DFT results

Q: What does DFT (r2SCAN) give for BaBiS3 in Pm-3m?
A: The ΔE_f is -0.99 eV per atom.

Q: What does r2SCAN+rVV10 give for Se6Sn5 in R-3m (in the Sn5Te6 lattice)?
A: The electronic density of states near the Fermi level (within about 0.4 eV) is 0.469 states/eV per atom.